Simulation summary

## PtSi on Si(110), with segregated Ca
r2SCAN with HSE06 band edges results
remark: this method failed its lab check
electron barrier: 0.49 eV
hole barrier: 0.63 eV

## monolayer SnSe2 on Ca2N
r2SCAN+rVV10 with HSE06 band edges results
remark: the sheet didn't stay whole; this method failed a lab check: a barrier's change between two contacts, against spectra
electron barrier: -0.021 eV
hole barrier: 1.456 eV

## α-Ga<sub>2</sub>O<sub>3</sub> (0001) with a Rh<sub>2</sub>Sb overlayer
r2SCAN with HSE06 band edges results
remark: this method failed its lab check
electron barrier: 2.02 eV
hole barrier: 2.60 eV

## Im-3m W(100) on P63mc GaN(10-10)
r2SCAN+rVV10 with HSE06 band edges results
remark: this method failed a lab check: a barrier's change between two metals on one substrate
electron barrier: 1.15 eV
hole barrier: 2.05 eV
observed: W on GaN: Schottky barrier for electrons = 0.68 eV (298 K, recessed anode on AlGaN/GaN diode, metal contacts GaN channel sidewall, I-V)

## IrGe<sub>4</sub> (0001) (P3<sub>1</sub>21)/AgAlSe<sub>2</sub> (103) (I-42d) interface
r2SCAN+rVV10 with HSE06 band edges results
remark: this method failed a lab check: a barrier's change between two metals on one substrate
electron barrier: 0.91 eV
hole barrier: 1.40 eV

## ScNi2Ga on α-Ga2O3(0001)
r2SCAN with HSE06 band edges results
remark: this method failed its lab check
electron barrier: 0.52 eV
hole barrier: 4.10 eV

## AlN (10-10) with a NbGa<sub>3</sub> overlayer
r2SCAN with HSE06 band edges results
remark: this method failed its lab check
electron barrier: 2.15 eV
hole barrier: 3.46 eV

## GaP (100) with a Cr<sub>3</sub>Ge overlayer
r2SCAN with HSE06 band edges results
remark: this method failed its lab check
electron barrier: 1.19 eV
hole barrier: 1.05 eV